SnGe4STe2Se2 (space group Pm) was studied in PET-OMat-S (machine-learned potential) (remark: doubtful), where its energy of mixing from SnGe4SSe4 and SnGe4STe4 in the R3m structure equals 9.467 meV/atom.